Calculated properties

| crystal | symmetry | case | theory | remark | result | lab value |
|---|---|---|---|---|---|---|
| tetragonal CuSnO2 | P4mm | - | LDA | doubtful: it relaxed to a cell whose proportions differ from the given one's by over 8% | electronic density of states near the Fermi level (within about 0.2 eV) 0.469 states/eV per atom; mean carrier speed at the Fermi energy 3.367 10⁵ m/s | - |
| tetragonal Ba2SnO4 (dibarium stannate) | I4/mmm | (001) slab, 13.4 Å film | HSE06@PBE | - | IP 4.9 eV | - |
| (010) orthorhombic CdHg2Zn2Te5 surface | Imm2 | 6.7 Å film | r2SCAN | - | IP 5.2 eV | - |
| Pr | Fm-3m | (111) surface, 5.2 Å film | PBEsol | - | total magnetic moment per atom 2.6 μB per atom | - |
| (100) tetragonal CoCu2 surface | I4/mmm | 4.9 Å film | PBEsol | - | calculated energy gap 0.0 eV | - |
| Mg2CdHgTe4 | P1 | - | HSE06@PBE | - | calculated maximum bandgap in the neighbourhood of the Fermi energy 1.834 eV; calculated gap between the highest occupied and lowest unoccupied levels 1.834 eV | - |
| orthorhombic ordered In0.25Sc0.75N | Pmm2 | neutral N vacancy (site 3 of 4), 32-atom cell | PBE | - | calculated maximum bandgap in the neighbourhood of the Fermi energy 0.932 eV; calculated gap between the highest occupied and lowest unoccupied levels 0.000 eV | - |
| wurtzite zinc(II) selenide | - | neutral Se vacancy, 36-atom cell | HSE06@PBE | - | calculated maximum bandgap in the neighbourhood of the Fermi energy 2.614 eV; calculated gap between the highest occupied and lowest unoccupied levels 2.614 eV | undoped ZnSe (wurtzite, P63mc): band gap 2.83 eV |